First-principles data

Task: estimate the HSE06+D3 result for Sr3Ga2O6 in No. 4.
Answer: average volume per atom 17.2 Å³ per atom

Q: What does r2SCAN give for La18Ni12O41 in Cm?
A: The ΔE_f is -2.78 eV atom⁻¹.